rhombohedral lithium tantalate (LiTaO3) (space group No. 161), LiNbO3-type phase, biaxial tension in (0001), ε_xx = ε_yy, σ_zz = 0, z normal to the plane
functional: r2SCAN
remark: past the first instability in r2SCAN
interatomic distance of the most elongated Li-O neighbor pair at 8% applied biaxial strain: 2.420 Å
interatomic distance of the most elongated Li-O neighbor pair at 10% applied biaxial strain: 2.615 Å